Calculated properties

Within HISS+SOC, SrMg2InSn (space group No. 107) is found to have a calculated E_g of 0.00 eV.
Ti2Pd3 (space group No. 12) was studied in rev-vdW-DF2, where its DOS within ~0.2 eV of E_F equals 1.064 states/eV per atom.
MgGa2O4 (space group No. 63) was studied in WC, where its conduction-band effective mass equals 0.26 m0.
Within HSE03, TiWGe2Si2 (space group No. 22) is found to have an average volume per atom of 14.5 Å³/atom.
arsenopyrite-type IrN2 was studied in DFT (PBEsol), where its calculated E_g equals 0.43 eV.
HfTi2S6 (space group No. 162) was studied in r²SCAN+D3(BJ) (remark: without LO-TO splitting), where its highest optical phonon frequency at Γ equals 358 cm^-1.
Within r2SCAN meta-GGA, Cs2CaMgSb2 (space group P-4m2) (on the lattice of Cs2CaMgBi2) is found to have a mean nearest-neighbour distance of 3.414 Å and a mean distance between the antimony site and the 4 closest atoms of 3.098 Å.
Within rev-vdW-DF2, Mn2Fe2N (space group No. 123) is found to have a calculated E_g of 0.00 eV.